Computed values

DFT (PBEsol) predicts that orthorhombic Au2AgAl (space group Cmmm, orthorhombic) has a ν_VRH of 0.418, a v_L (polycrystal) of 3.632 km s⁻¹, a shear sound speed (polycrystalline) of 1.365 km s⁻¹ and a θ_D from elastic constants of 181.4 K. N12 predicts that ZrPtNi4 (space group F-43m) has a ν_VRH of 0.318, a v_L (polycrystal) of 5.342 km s⁻¹, a shear sound speed (polycrystalline) of 2.758 km s⁻¹ and a θ_D from elastic constants of 395.4 K. MACE-MPA-0+D3(BJ) (machine-learned potential) predicts that cubic Cs2NaIrCl6 (space group Fm-3m, cubic) has a ν_VRH of 0.253, a v_L (polycrystal) of 3.277 km s⁻¹, a shear sound speed (polycrystalline) of 1.885 km s⁻¹ and a θ_D from elastic constants of 206.7 K. DFT (PBEsol) gives cubic TaIrCu4 (space group F-43m, cubic) a ν_VRH of 0.314, a v_L (polycrystal) of 5.166 km s⁻¹, a shear sound speed (polycrystalline) of 2.693 km s⁻¹ and a θ_D from elastic constants of 387.3 K. DFT (PBEsol) predicts that B2 YAg has a ν_VRH of 0.327, a v_L (polycrystal) of 4.026 km s⁻¹, a shear sound speed (polycrystalline) of 2.042 km s⁻¹ and a θ_D from elastic constants of 239.8 K. DFT (PBEsol) predicts that cubic BaLa2O4 (space group Fd-3m, cubic) has a ν_VRH of 0.364, a v_L (polycrystal) of 4.833 km s⁻¹, a shear sound speed (polycrystalline) of 2.231 km s⁻¹ and a θ_D from elastic constants of 275.3 K. DFT (PBEsol) predicts that Sc2GaAl (space group Fm-3m) has a ν_VRH of 0.301. DFT (PBEsol) predicts that trigonal SrZrAu2Zn2 (space group P-3m1, trigonal) has a ν_VRH of 0.344, a v_L (polycrystal) of 3.430 km s⁻¹, a shear sound speed (polycrystalline) of 1.671 km s⁻¹ and a θ_D from elastic constants of 202.7 K.